Calculated properties

| formula | space group | case | functional | result |
|---|---|---|---|---|
| SiGe3 | P-4m2 | -1% biaxial strain in the (001) plane | PET-MAD-S 1.6 (machine-learned potential) | strain energy 1.550 meV/atom; average in-plane stress (σ_xx + σ_yy)/2 (tensile > 0) -1.173 GPa |
| CdS6Zn5 | P3m1 | at 0.5 gigapascals | GLLB-SC | calculated lowest direct band-gap energy E_dir 2.988 eV |